bare wurtzite ZnO(10-10) surface, surface O atom (bonded to 3 Zn, and to In of the adsorbate; 0.1 Å above the adsorbate-free surface's top heavy atom; one of 2 alike) beside the adsorbed product of the step InMe3 → InMe2* + Me*, coverage 0.75 per nm² / r2SCAN ΔSCF on r2SCAN+rVV10 geometries (remark: its lab check passed, but had no case like this; the product may have lower forms) / O 1s binding energy (referenced to the vacuum level of the adsorbate-free surface, calibrated to one measured line) 535.01 eV / ΔBE(O 1s) vs. the substrate peak -0.46 eV / initial-state contribution to the O 1s core-level shift relative to the substrate peak -0.43 eV / relaxation contribution to the O 1s chemical shift with respect to the substrate peak -0.03 eV